Q: What does r²SCAN+rVV10 with HSE06 band edges give for SnSe monolayer contacted by Ag(100) (remark: this method failed a lab check: a barrier's change between two contacts, against spectra)?
A: The Schottky barrier height for electrons is 0.58 eV and the Schottky barrier height for holes is 0.965 eV.

Q: What does r²SCAN with HSE06 band edges give for the AlN(0001)–CrP$_{2}$ interface (remark: this method failed its lab check)?
A: The Schottky barrier height for electrons is 2.08 eV and the Schottky barrier height for holes is 3.53 eV.

Q: What does r²SCAN with HSE06 band edges give for the 4H-SiC(000-1)–TaIr$_{3}$ interface (remark: this method failed its lab check)?
A: The Schottky barrier height for electrons is 0.67 eV and the Schottky barrier height for holes is 2.46 eV.

Q: What does r²SCAN with HSE06 band edges give for ScIn3 on AlN(10-10) (remark: this method failed its lab check)?
A: The Schottky barrier height for electrons is 2.10 eV and the Schottky barrier height for holes is 3.50 eV.

Q: What does r²SCAN with HSE06 band edges give for the InGaP$_{2}$(001)–VSn$_{2}$ interface (remark: this method failed its lab check)?
A: The Schottky barrier height for electrons is 0.97 eV and the Schottky barrier height for holes is 0.77 eV.

Task: estimate the r²SCAN+rVV10 with HSE06 band edges result for orthorhombic Sb$_{2}$S$_{3}$(100) contacted by cubic Cu$_{3}$Au(100) (remark: this method failed a lab check: a barrier's change between two metals on one substrate).
Answer: Schottky barrier height for electrons 0.73 eV and Schottky barrier height for holes 1.06 eV

Q: What does r²SCAN+rVV10 with HSE06 band edges give for monoclinic V$_{2}$O$_{5}$(001) contacted by hexagonal Be(0001) (remark: this method failed a lab check: a barrier's change between two metals on one substrate)?
A: The Schottky barrier height for electrons is 0.29 eV and the Schottky barrier height for holes is 2.54 eV.

Q: What does r²SCAN with HSE06 band edges give for the InP(001)–Pd$_{3}$Sn interface (remark: this method failed its lab check)?
A: The Schottky barrier height for electrons is 0.18 eV and the Schottky barrier height for holes is 1.16 eV.

Task: estimate the r²SCAN+rVV10 with HSE06 band edges result for MoSSe monolayer (Se side down) contacted by Sc(10-10) (remark: the sheet didn't stay whole; this method failed a lab check: a barrier's change between two contacts, against spectra).
Answer: Schottky barrier height for electrons 1.123 eV and Schottky barrier height for holes 0.824 eV

Q: What does r²SCAN with hybrid band edges give for a film of Ga$_{0.8}$Zr$_{0.2}$O$_{1.6}$ on 4H-SiC (remark: a learned potential made the glass; this method failed a lab check: barrier for electrons)?
A: The conduction-edge offset (Ga$_{0.8}$Zr$_{0.2}$O$_{1.6}$ minus 4H-SiC) is -0.315 eV.

Q: What does r²SCAN+rVV10 with HSE06 band edges give for trigonal MgBr$_{2}$(0001) contacted by cubic HfN(100) (remark: this method failed a lab check: a barrier's change between two metals on one substrate)?
A: The Schottky barrier height for electrons is -0.16 eV and the Schottky barrier height for holes is 5.62 eV.

Q: What does r²SCAN+rVV10 with HSE06 band edges give for hexagonal InGaO$_{3}$(11-20) contacted by orthorhombic V$_{3}$B$_{4}$(001) (remark: this method failed a lab check: a barrier's change between two metals on one substrate)?
A: The Schottky barrier height for electrons is -0.18 eV and the Schottky barrier height for holes is 3.47 eV.

Q: What does r²SCAN with hybrid band edges give for a film of Al$_{2}$Hf$_{2}$O$_{7}$ on Si (remark: a learned potential made the glass; this method failed its lab check)?
A: The conduction-edge offset (Al$_{2}$Hf$_{2}$O$_{7}$ minus Si) is 1.531 eV.

Task: estimate the r²SCAN with HSE06 band edges result for Cr on 3C-SiC(110) (remark: this method failed its lab check).
Answer: Schottky barrier height for electrons 0.45 eV and Schottky barrier height for holes 1.77 eV
Experiment gives Cr on SiC a Schottky barrier for electrons of 1.2 eV (300 K, n-type; average where reported values spread).

Q: What does r²SCAN+rVV10 with HSE06 band edges give for cubic SrMnO$_{3}$(111) contacted by hexagonal Re(10-10) (remark: this method failed a lab check: a barrier's change between two metals on one substrate)?
A: The Schottky barrier height for electrons is 0.38 eV and the Schottky barrier height for holes is 1.57 eV.

Task: estimate the r²SCAN+rVV10 with HSE06 band edges result for Pm-3m NbO(110) on I-42d ZnSnAs2(110) (remark: this method failed a lab check: a barrier's change between two metals on one substrate).
Answer: Schottky barrier height for electrons 0.11 eV and Schottky barrier height for holes 0.53 eV